Q: What does DFT-PBEsol give for zinc at the aluminum position (Zn$_{Al}$) in orthorhombic YIrAl [Imma] (25% Zn)?
A: The DOS near E$_{F}$ (about ±0.4 eV) is 0.609 states/eV per atom.

Task: estimate the WC result for AlInS3 [R3c].
Answer: m$_{e}$* 0.13 m0

Task: estimate the MACE-MPA-0 (machine-learned potential) result for trigonal ordered AgAl$_{0.5}$In$_{0.5}$O$_{2}$ [P$\bar{3}$1m].
Answer: atomic volume 13.3 Å³/atom

Q: What does DFT-PBE give for GaAl4P5 [I-4]?
A: The length of lattice vector a is 8.706 Å, the lattice parameter c is 5.506 Å, the calculated density is 2.647 g/cm³, the average nearest-neighbour interatomic distance is 2.383 Å and the minimum nearest-neighbour distance is 2.382 Å.

Q: What does rev-vdW-DF2 give for a freestanding sheet of monoclinic ordered NiCl$_{1.5}$Br$_{0.5}$ [C2/m] (2 layers)?
A: The largest local spin magnetic moment μ$_{spin}$ is 1.425 μ_B.

Task: estimate the revPBE result for zinc at the aluminum position (Zn$_{Al}$) (next to 8 Al, 1 Nb and 3 Ta) in monoclinic ordered Ta$_{0.5}$Nb$_{0.5}$Al$_{3}$ [C2/m] (1 in 18).
Answer: DOS near E$_{F}$ (about ±0.4 eV) 0.209 states/eV per atom

Q: What does PET-OMat-S (machine-learned potential) give for iridium at the rhodium position (Ir$_{Rh}$) in tetragonal Li$_{4}$RhH$_{4}$ [I4/m] (1 in 4)?
A: The substitution energy E$_{sub}$ is -0.04 eV.

Task: estimate the PET-OMat-S (machine-learned potential) result for orthorhombic TaNb$_{2}$N$_{3}$ [Amm2].
Answer: atomic volume 11.1 Å³/atom

Q: What does SevenNet-0 (machine-learned potential) give for nitrogen at the oxygen position (N$_{O}$) (next to 1 Nb and 1 Ti) in tetragonal Pb$_{2}$TiNbO$_{6}$ [P4/mmm] (1 in 18)?
A: The substitution energy E$_{sub}$ is 2.33 eV.

Task: estimate the PET-MAD-S 1.6 (machine-learned potential) result for In2Al2AsPSb2 [Pm].
Answer: atomic volume 28.0 Å³/atom

Task: estimate the DFT-PBE result for orthorhombic PdNiGe$_{2}$ [Pmn2$_{1}$].
Answer: DOS near E$_{F}$ (about ±0.2 eV) 0.292 states/eV per atom

In experiments on ZrO2 (monoclinic, P21/c), the mean surface energy is 2.9 J/m² (surface enthalpy, hydrated surface, averaged over facets, calorimetry on nanoparticles).
Q: What does WC give for the (001) surface of monoclinic ZrO2 [P21/c] (10.6 Å film) (remark: doubtful: it includes the strain energy of another functional's geometry)?
A: The surface formation energy is 1.51 J/m^2.

Task: estimate the DFT-PBE result for the (10-10) surface of TiTaC2 [R-3m] (3.6 Å film) (remark: doubtful: it includes the strain energy of another functional's geometry).
Answer: surface formation energy 2.97 J/m^2

Task: estimate the DFT-PBEsol result for lithium at the copper position (Li$_{Cu}$) in B2 CuPd (1 in 16).
Answer: length of lattice vector a 2.961 Å, average of the 8 shortest interatomic distances from the doping site 2.560 Å and per-atom volume change ΔV/V$_{0}$ -0.139 %

Q: What does r²SCAN+SOC give for a neutral zirconium-site vacancy (V$_{Zr}$) in trigonal ZrTi$_{2}$C$_{3}$ [P$\bar{3}$m1] (24-atom cell, from the pure elements) (remark: doubtful: it includes the strain energy of another functional's geometry)?
A: The formation enthalpy is 8.96 eV.

Q: What does MACE-MPA-0 (machine-learned potential) give for Hg3Zn2SeTe4 [R3m]?
A: The min. optical phonon freq. at Γ (imag. as negative) is 19.82 cm⁻¹.

Task: estimate the rev-vdW-DF2 result for iodine at the selenium position (I$_{Se}$) in rock-salt PbSe [Fm$\bar{3}$m] (25% I).
Answer: length of lattice vector a 6.332 Å, average of the 6 shortest interatomic distances from the doping site 3.228 Å and per-atom volume change ΔV/V$_{0}$ 7.240 %

When SrBi3 (Pm-3m) is measured, the band gap is 0 eV (L1_2, a metal, no gap).
Q: What does DFT-PBEsol give for cubic SrBi$_{3}$ [Pm$\bar{3}$m]?
A: The calculated band-gap energy is 0.00 eV.

Q: What does DFT-PBEsol give for tantalum at the scandium position (Ta$_{Sc}$) in hexagonal ScHf$_{5}$ [P$\bar{6}$2m] (1 in 6)?
A: The substitution energy E$_{sub}$ is 0.67 eV.

Q: What does DFT-PBE give for a (001)-oriented film of TiSi$_{2}$ (about 11 Å thick, with Ta for the outermost Ti)?
A: The work function Φ is 4.00 eV.

Task: estimate the DFT-PBE result for a (100)-oriented rutile VO$_{2}$ surface (6.9 Å film).
Answer: average nearest-neighbour interatomic distance 1.842 Å, slab thickness between the outermost nuclei 6.541 Å and minimum nearest-neighbour distance 1.788 Å

Task: estimate the DFT-PBEsol result for a neutral cadmium-site vacancy (V$_{Cd}$) (next to 1 S and 3 Se) in rhombohedral ordered CdS$_{0.25}$Se$_{0.25}$Te$_{0.5}$ [R3m] (32-atom cell, from the pure elements).
Answer: formation enthalpy 2.91 eV

In experiments on SnO2 (P42/mnm), the electron affinity is 4.8 eV.
Q: What does DFT-PBEsol give for a (0001)-oriented trigonal SnO$_{2}$ surface [P3$_{2}$21] (10.4 Å film)?
A: The electron affinity is 5.63 eV.

Task: estimate the DFT-HSE06 result for a (110)-oriented cubic Cs$_{3}$CoF$_{6}$ surface [Fm$\bar{3}$m] (10.2 Å film) (remark: not the ground state; doubtful: the run may have ended in a false, metastable or unconverged electronic or spin state).
Answer: ionization potential 6.58 eV

Task: estimate the PBE+D3(BJ) result for Te substituting for I in SbSeI [Pnma] (1 in 8).
Answer: net spin magnetisation per cell 0.998 μ_B and largest local spin magnetic moment μ$_{spin}$ 0.311 μ_B

Task: estimate the SevenNet-l3i5 (machine-learned potential) result for neutral silicon on the germanium site (Si$_{Ge}$) (site 2 of 2) in monoclinic ordered Ge$_{0.75}$Si$_{0.25}$O$_{2}$ [P2/m] (48-atom cell, from the pure elements).
Answer: formation enthalpy -2.93 eV

Task: estimate the DFT-PBEsol result for a (001)-oriented orthorhombic CdSb surface [Pbca] (8.5 Å film).
Answer: ionization potential 4.50 eV

Task: estimate the DFT-PBEsol result for a (0001)-oriented rhombohedral GaAlO$_{3}$ surface [R$\bar{3}$] (13.3 Å film).
Answer: ionization potential 6.65 eV

Task: estimate the DFT-PBEsol result for a (0001)-oriented hexagonal MoSn$_{2}$ surface [P6$_{2}$22] (4.9 Å film).
Answer: average nearest-neighbour interatomic distance 2.759 Å, slab thickness between the outermost nuclei 2.878 Å and minimum nearest-neighbour distance 2.759 Å

Task: estimate the DFT-r2SCAN result for indium at the copper position (In$_{Cu}$) in hexagonal CuAl [P$\bar{6}$m2] (1 in 18).
Answer: DOS near E$_{F}$ (about ±0.4 eV) 0.300 states/eV per atom

Q: What does DFT-PBEsol give for a freestanding sheet of In$_{3}$Ga$_{3}$SeS$_{2}$Te$_{3}$ (remark: doubtful: the cell and its end members may not have kept one structure)?
A: The mixing enthalpy ΔH$_{mix}$ with respect to InGaSeTe and InGaSTe in the same 2D structure is -1.753 meV atom⁻¹.

Q: What does DFT-r2SCAN give for a neutral oxygen-site vacancy (V$_{O}$) (site 6 of 6) in triclinic SnSiGeO$_{6}$ [P1] (27-atom cell, from the pure elements)?
A: The formation enthalpy is 3.84 eV.